{"formula": "bare (111)-oriented Al", "case": "band of the rock of CH3 bonded to Si (the highest in wavenumber of 3 such; 3 modes per cell) at the reacting site after the step SiMe3(NMe2) → SiMe3* + NMe2*, lateral cell size 1.1 nm²", "xc": "DFT-PBEsol", "remark": "not checked against measurements; the product may have lower forms", "IR intensity per cell with the field normal to the surface [km/mol]": 64}